DFT results

A substitutional Si dopant complexed with a substitutional B dopant in cubic diamond (carbon) (charge 0, spin 1/2, about C3v symmetry, nucleus: C with 3 C at 1.53 to 1.55 Å and 1 B at 1.54 Å, 1.54 Å from the atom with the most spin, mean of 3 alike) was studied in PBEsol on HSE06 geometries, where its isotropic ¹³C hyperfine coupling a equals 0.30 MHz, its axial ¹³C hyperfine coupling b (A∥ = a + 2b) equals 5.03 MHz and its net spin on the atom (in its Voronoi cell) equals 0.037 electrons.
Within r2SCAN on HSE06 geometries, the Au interstitial in 4H-silicon carbide (4H polytype, charge 0, spin 1/2, about C1 symmetry, nucleus: C with 3 Si at 1.81 to 1.90 Å and 1 Au at 2.01 Å, 2.43 Å from the atom with the most spin) (remark: this charge is never the stable one; in a test radical the isotropic part was over 25% off the all-electron value) is found to have an isotropic ¹³C hyperfine coupling a of 29.7 MHz and an axial ¹³C hyperfine coupling b (A∥ = a + 2b) of 7.65 MHz.